Calculated properties

[r2SCAN] AuCuSn2 [Pnnm], -2% [010] uniaxial strain: average DOS within approximately ±0.2 eV of the Fermi level = 0.300 states/eV per atom
[PBEsol] Al2O3 [Pnnm], at 8 GPa: effective mass of electrons = 0.39 mₑ
[PBE] L12 FeCu3 (remark: not the ground state): lowest zone-center optical phonon frequency (negative if imaginary) = 152.2 1/cm
[PBE] zirconium titanate (ZrTiO4) [Pmn2_1], under biaxial strain of -1.5% in the (001) plane, other dimensions fixed: average nearest-neighbour interatomic distance = 1.990 Å, shortest bond length from Ti to its first coordination sphere = 1.931 Å, largest Ti–ligand distance in the first coordination shell = 2.018 Å